elemental silicon, Mo_Si, charge -1, spin 1/2, about D2d symmetry, nucleus: Mo with 4 Si at 2.41 Å, part of the defect and with the most spin / r2SCAN on HSE06 geometries (remark: not checked against measurements) / quadrupole coupling eQVzz/h of ⁹⁵Mo: -2.41 MHz
baddeleyite-type hafnium(IV) oxide, Mo_Hf, charge -3, spin 1/2, about C1 symmetry, nucleus: Mo with 5 O at 2.04 to 2.27 Å and 1 Hf at 2.74 Å, part of the defect and with the most spin / HSE06 (remark: not checked against measurements; this charge is never the stable one) / quadrupole coupling eQVzz/h of ⁹⁵Mo: -4.11 MHz / field-gradient asymmetry η: 0.22